## AuRuNb [Cmcm, no. 63]
DFT-PBEsol results
K0: 219 GPa

## Al2CuNi2 [R3m, no. 160], (11-20) slab, 6.7 Å film
DFT-PBEsol results
work function Φ: 4.46 eV

## Au4Cu4Ge [I4/mmm]
PET-MAD-S 1.6 (machine-learned potential) results
ΔEf: 0.07 eV/atom

## K2HgTe2 [C2/m]
DFT-PBEsol results
average volume per atom: 42.4 Å³/atom